B3LYP run on RbK2CuSe2 [I4/mmm] finished: calculated band gap = 2.96 eV
hybrid DFT (HSE06) run on Y2PdGa [Amm2] finished: calculated band gap = 0.00 eV
hybrid DFT (HSE06) run on ordered PbSe₀.₈Te₀.₂ [R-3m], -2% biaxial strain in the (0001) plane finished: calculated band gap = 0.49 eV
revPBE0 run on CaMg₂Sb₂ [P-3m1] finished: calculated band gap = 2.01 eV
DD-RSH-CAM run on Cs₂Bi₂O₅ [P1] finished: calculated band gap = 3.82 eV
HISS run on TaZnGaMg [I-4m2], on the lattice of TaZnGaAl finished: calculated band gap = 0.00 eV
BEEF-vdW run on Ti₆O [P-31m] finished: calculated band gap = 0.00 eV
DFT (PBEsol) run on Au3AgZn4 [R-3m], +3.38% shear strain between [0001] and [11-20] finished: calculated band gap = 0.00 eV